Compound  Symmetry  Theory  Result
CaCuGe₂O₆  C2/c, no. 15  r2SCAN  energy offset ΔE to the next same-spin valence band 0.52 eV
KNi₂O₄  P1̄, no. 2  r2SCAN+U  energy offset ΔE to the next same-spin valence band 0.94 eV
K2NpPu2S6  C2/m  r2SCAN+rVV10  energy offset ΔE to the next same-spin valence band 0.03 eV
C₁₂H₈MnN₂O₄  C2/c, no. 15  r2SCAN+rVV10  energy offset ΔE to the next same-spin valence band 0.06 eV
KGdHgS3  Cmcm  r2SCAN+rVV10  energy offset ΔE to the next same-spin valence band 0.00 eV
Na₃LiZnRuO₆  C2, no. 5  r2SCAN  energy offset ΔE to the next same-spin valence band 0.01 eV
PbCrVO₅  C2/c, no. 15  r2SCAN+U  energy offset ΔE to the next same-spin valence band 0.03 eV
Tl2ZnMnF6  Fm-3m  r2SCAN+U  energy offset ΔE to the next same-spin valence band 0.31 eV
CaMg2MnS4  I4/mmm  r2SCAN  energy offset ΔE to the next same-spin valence band 0.26 eV
BiMoO₄  Pnc2, no. 30  r2SCAN+U  energy offset ΔE to the next same-spin valence band 0.46 eV
KU(PO4)2  R-3  r2SCAN+U  energy offset ΔE to the next same-spin valence band 0.17 eV; depth of the opposite-spin valence-band top below the VBM 0.18 eV
CrP2O6  C2/c  r2SCAN+U  energy offset ΔE to the next same-spin valence band 1.19 eV